Computed values

## amorphous SiO2 with 4.1 OH per nm², WF6 adsorbed on a full inhibitor layer of bis(dimethylamino)dimethylsilane (bound by SiMe2(NMe2)2 + H* → SiC4H12N* + C2H7N; 2.1 per nm²), 1.45 nm² cell, gas at 10 Pa
transition-state theory on HSE06-D3(BJ)//r2SCAN+rVV10 results
remark: not checked against measurements; one patch of a glass that a learned potential made; the slab has a lower form; with estimated vibrations
log10 of the equilibrium fractional coverage by the intact molecule at 400 °C, ignoring reactions: -9.1